DFT results

Within TM, the (111) surface of Cs2PoI6 in Fm-3m (20.3 Å film) is found to have an E_surf of 0.1 J/m2.